First-principles data

CaCuAuSiSe4 in C2; PBEsol+D3(BJ) (remark: doubtful: it relaxed to a cell whose proportions differ from the given one's by over 8%); mixing enthalpy with respect to I222 CaAu2SiSe4 and I222 CaCu2SiSe4 0.936 meV atom⁻¹
CuAuAg7 in P312; r2SCAN; average DOS within approximately ±0.4 eV of the Fermi level 0.242 states/eV per atom; Hill shear modulus 27.23 GPa; E_VRH 75.61 GPa; mixing enthalpy with respect to P-31m Au2Ag7 and P-31m Cu2Ag7 -7.290 meV atom⁻¹; Poisson's ratio νH in the Hill approximation 0.389; longitudinal acoustic velocity (polycrystalline average) 3.650 km s⁻¹
BaAg2HfSe4 in I222, (010) surface, 11.4 Å thick; r2SCAN; E_surf 0.21 J m-2
Ca2MgAsSb in Cmc2_1; PET-OMat-S (machine-learned potential); bulk modulus B 40 GPa
Ga4AlP4As in I-4m2, (100) surface, 3.9 Å thick; PET-OMAD-S (machine-learned potential); E_surf 0.71 J m-2
Zr4Ru7Ge6 in Im-3m; HISS; average DOS within approximately ±0.4 eV of the Fermi level 0.119 states/eV per atom
Al3B2P4As in Cm; PBEsol (remark: doubtful); conduction-band effective mass 0.34 mₑ
TiCoPdGa in I-4m2, neutral Ti-on-Pd antisite, 32-atom cell, from the pure elements; r2SCAN-L (remark: doubtful: it includes the strain energy of another functional's geometry); energy of formation 0.81 eV
NiCu2 in P-3m1, (10-11) surface, 10.2 Å film; mBEEF (remark: doubtful: it includes the strain energy of another functional's geometry); E_surf 1.56 J m-2
Zr3SiGe2 in C2/c; PET-OMAD-S (machine-learned potential); volume 18.0 Å3/atom
3R-AgInO2, iron at the indium position (Fe_In), 14.3% Fe-doped; HSE06; computed gap between the highest occupied and lowest unoccupied levels 1.707 eV; total magnetic moment per cell 1.001 Bohr magnetons; largest atomic spin magnetic moment 1.027 Bohr magnetons
ordered Ba0.75Ca0.25O in Pm-3m; r2SCAN; bulk modulus B 82 GPa
Sr2MgSO6 in Fm-3m, silver at the magnesium position (Ag_Mg), 1 in every 4 substituted; rSCAN (remark: doubtful); total magnetic moment per cell 0.190 Bohr magnetons; largest atomic spin magnetic moment 0.016 Bohr magnetons
SrIrCuO5 in C2/c, (010) surface, 9.4 Å thick; r2SCAN; average nearest-neighbor distance 1.917 angstrom; z_max − z_min of the slab's atomic positions 8.154 angstrom; smallest interatomic separation 1.748 angstrom
Al4N3P in Cmc21, O substituting for N (site 1 of 2), 1 in 18; BEEF-vdW (remark: doubtful: it includes the strain energy of another functional's geometry); ΔE_sub -1.46 eV
BaRhCu2 in R-3m; PET-OMAD-S (machine-learned potential); volume 20.9 Å3/atom